rev-vdW-DF2 gives Ge2SbAsTe5 (P3m1) (-1.6% uniaxial strain along [1-100]) a volume of 28.6 Å^3/atom. DFT-r2SCAN gives BiAlO3 (P63/mmc) a theoretical minimum direct energy gap of 2.016 eV. GFN1-xTB (tight binding) gives CoPtNi2Si4 (Pm) ((001)-plane biaxial strain: -1.2%) (remark: doubtful: it relaxed to a cell whose proportions differ from the given one's by over 8%) a total energy per atom referenced to zero strain of 2.307 meV/atom and a direction-averaged in-plane stress σip (positive for tension) of -2.155 GPa. DFT-PBEsol predicts that Zr2TiTaSi4 (Pmm2) has a formation enthalpy of -0.56 eV atom⁻¹.